DFT results

r2SCAN meta-GGA gives diffusion of the Si self-interstitial along the Σ9 (221)[1-10] symmetric tilt grain boundary in fluorite CoSi2 (remark: not checked against measurements) a migration energy along [1-10] of 0.73 eV.
transition-state theory on r2SCAN+rVV10 (no better than guessing on published processes) gives the initial uptake of MoCl5 after the inhibitor acetylacetone (enol) (100 Pa; a full layer wherever it stays) on bare TiN(100) versus amorphous SiO2 with 4.1 OH per nm² (precursor at 10 Pa) (remark: this method missed its lab check on sticking probabilities; first steps on ideal surfaces, not a film's selectivity; one patch of a glass that a learned potential made; the limits are for a further step that takes 1 s or no time; the slab has a lower form; this approach missed its lab check on selectivity; uptake on SiO2 may be too low; uptake on TiN(100) may be too high) a lower bound on log₁₀(r_TiN(100)/r_SiO2) at 550 °C of -4.1 and an upper estimate of the log10 relative uptake rate, TiN (100) versus SiO2, at 550 °C of 2.2.